{"formula": "AlMo(BO3)2", "sg": "#148", "xc": "r2SCAN+U", "maximum local magnetic moment [Bohr magnetons]": 1.86, "volume magnetization μ0M [T]": 0.00, "E(lowest non-FM order) − E(FM) [meV per magnetic atom]": -7}
{"formula": "RhSbO4", "sg": "#13", "xc": "r2SCAN", "formation enthalpy [eV/atom]": -1.27}
{"formula": "Mn(NH3)S", "sg": "P21/m", "xc": "r2SCAN", "crystal density [g/cm³]": 2.12, "formation energy with respect to competing phases [meV/atom]": -7, "atomization energy per atom [eV/atom]": 3.60}
{"formula": "zinc-blende BePo", "xc": "r2SCAN+rVV10", "bulk elastic modulus [GPa]": 52}
{"formula": "Mn2MoAl", "sg": "Fm-3m", "xc": "r2SCAN", "net spin moment [μB/atom]": 1.33}
{"formula": "Ba2V3O9·H2O", "sg": "#8", "xc": "r2SCAN+U", "formation enthalpy [eV/atom]": -2.51}
{"formula": "CaS2O7", "sg": "#4", "xc": "GW (G₀W₀@r2SCAN)", "calculated electronic band gap [eV]": 9.86}
{"formula": "TlBiF4", "sg": "#31", "xc": "r2SCAN", "cell volume per atom [Å³ per atom]": 16.5}